We ran band alignment (HSE06, as a correction to r2SCAN+rVV10) on the (100) surface of HoFeO3 [Pnma] (remark: about 0.3 eV more on a face of like energy; 4f levels left out) and found that its barrier for holes from silicon by HSE06 at the most stable face is 1.38 eV.